Ca<sub>2</sub>MgAl<sub>3</sub> (space group R-3m, #166) by r2SCAN -> resistivity times mean free path along worst axis 15.2 ×10⁻¹⁶ Ω m²
Y<sub>5</sub>Sn<sub>3</sub>Ge (space group P6<sub>3</sub>/mcm, #193) by r2SCAN -> mean Bader basin volume (Y) 17.8 Å³, mean Bader basin volume (Sn) 41.2 Å³, mean Bader basin volume (Ge) 28.2 Å³
TiV<sub>2</sub>Ga<sub>3</sub> (space group Cmmm, #65) by r2SCAN -> net moment 0.00 μB per atom
CaLaRu<sub>2</sub>Si<sub>2</sub> (space group P4mm, #99) by r2SCAN -> absorption of a small sphere in water (400 to 700 nm) 17 μm²/μm³, absorption of a small sphere in water (700 to 1350 nm) 4.9 μm²/μm³